First-principles data

Formula  Space group  System  Functional  Remark  Electron effective mass [electron masses]
Mg2SbN3  #15  -  HSE06 hybrid DFT  -  0.24
KAlZr2O6  Pmmm  -  r2SCAN meta-GGA  -  0.65
monoclinic ZrO2  #14  [100], [010] shear strain component = +4.5%  mBJ  -  2.09
Ba2PbTiO6  #225  -  GLLB-SC  -  0.43
CdAl4Sb4Se  #160  -  HSE06 hybrid DFT  -  0.14
MgCu2SiSSe3  #8  under biaxial strain of +1.6% in the (001) plane  DFT (PBEsol)  -  0.14
AsSe  #14  -  r2SCAN+D3(BJ)  -  0.61
In4Al2P3As3  #156  -  DFT (PBEsol)  -  0.05
ordered Ga0.75Al0.25N  #156  +0.8% [0001] uniaxial strain  r2SCAN meta-GGA  -  0.22
SiGe  I-4  -  vdW-DF  doubtful  0.27
pyrochlore Ca2Ta2O7  -  -0.8% [111] uniaxial strain  DFT (PBEsol)  -  0.68
Li3SbO4  #139  -  r2SCAN meta-GGA  -  0.63